First-principles data

Within r2SCAN, the recoil ejection of F from the surface of fluorinated monoclinic HfO2(001), with 7.6 bridging F per nm² (kick 25° from the outward normal at a random open azimuth to the F atom, which has 2 F-Hf bonds to the surface and is outermost, 1.06 nm² cell at 0 K) is found to have a mean length of its F-Hf bonds to the surface (before the kick) of 2.10 Å, a net Bader charge of the kicked fluorine atom prior to recoil of -0.73 e and an average Bader charge on the bonded Hf neighbours prior to recoil of 2.65 e.